{"compound": "tetragonal zirconia", "method": "DFT (r2SCAN)", "shear modulus [GPa]": 70, "Young's modulus [GPa]": 188, "expt.": "Young's modulus 200 GPa (tetragonal (Y-TZP), ceramic, yttria-stabilised); ZrO2 (baddeleyite, P21/c): shear modulus 97 GPa"}
{"compound": "Co2Ru2GaAl3", "space_group": "P4/nmm", "method": "DFT (r2SCAN)", "shear modulus [GPa]": 122, "Young's modulus [GPa]": 307}
{"compound": "TiCoRu2Al2", "space_group": "P3m1", "method": "DFT (r2SCAN)", "shear modulus [GPa]": 122, "Young's modulus [GPa]": 307}
{"compound": "Mg2Sn5Te8", "space_group": "P-3m1", "method": "DFT (r2SCAN)", "shear modulus [GPa]": 10, "Young's modulus [GPa]": 26}
{"compound": "InAlF6", "space_group": "Fm-3m", "method": "DFT (r2SCAN)", "shear modulus [GPa]": 50, "Young's modulus [GPa]": 132}
{"compound": "TaNi12Si3", "space_group": "Im-3m", "method": "DFT-PBEsol", "shear modulus [GPa]": 106, "Young's modulus [GPa]": 276}
{"compound": "Ba3Y2F12", "space_group": "P4/mbm", "method": "DFT (r2SCAN)", "shear modulus [GPa]": 23, "Young's modulus [GPa]": 61}
{"compound": "Ba4Ta2Se9", "space_group": "C2/c", "method": "DFT (r2SCAN)", "shear modulus [GPa]": 15, "Young's modulus [GPa]": 39}